At the r2SCAN+rVV10 level, the reaction GaMe3 → GaMe2* + Me* (dissociative adsorption) on fully dehydroxylated α-quartz SiO2(0001) surface terminated by siloxane bridges (1.44 nm² cell) (remark: another bond may react more easily; may be largely strain) shows a change in the cell's outward dipole (with the products adsorbed, from the surface before the step) of 0.83 e Å.
At the r2SCAN+rVV10 level, the etch step (*Si)2(*SiH)SnH + H2O2(g) → (*Si)2SnH(OH) + *SiH(OH) (H2O2 breaking the Sn-Si dimer bond; Sn in place of the reacting Si atom) on (100) silicon with a 2×1 dimer reconstruction and every dimer atom singly H-terminated (1.18 nm² cell) shows a change in the cell's outward dipole (at the transition state, from the surface before the step) of 0.13 e Å, a Hirshfeld charge of the reacting Sn atom (at the transition state) of 0.17 e, a Hirshfeld charge of the reacting Si atom (at the transition state) of 0.08 e and a change in the cell's outward dipole (with the products adsorbed, from the surface before the step) of 0.12 e Å.
At the r2SCAN+rVV10 level, the etch step (*Ge)(*Si)GeF2 + HF(g) + H2O(g) → (*Ge)GeF3 + *SiH + H2O(g) (HF breaking the Ge-Si back bond, with H2O as the proton's relay; once the site has reacted with 1 HF) on Si0.5Ge0.5(100)(2×1) with two H per dimer (one on each atom) (at the Ge that starts bonded to F at 1.75, F at 1.77, Si at 2.39 and Ge at 2.43 Å, whose 2.39 Å bond breaks, 1.22 nm² cell) (remark: one random arrangement of the alloy) shows a change in the cell's outward dipole (at the transition state, from the surface before the step) of 0.15 e Å, a Hirshfeld charge of the reacting Si atom (at the transition state) of -0.04 e, a Hirshfeld charge of the reacting Ge atom (at the transition state) of 0.41 e, a Hirshfeld charge of the reacting F atom (at the transition state) of -0.23 e, a Hirshfeld charge of the reacting O atom (at the transition state) of -0.12 e and a change in the cell's outward dipole (after the step, with any gaseous product gone, from the surface before the step) of -0.14 e Å.
According to r2SCAN+rVV10, the etch step (*Ge)GeF3 + *Ge-F → *Ge + *Ge + GeF4(g) (GeF4 leaving, with a neighbour's F; once the site has reacted with 2 F2) on F-terminated Ge(110) (one F per surface Ge atom) (1.36 nm² cell) has a change in the cell's outward dipole (at the transition state, from the surface before the step) of 0.31 e Å and a Hirshfeld charge of the reacting F atom (at the transition state) of -0.14 e.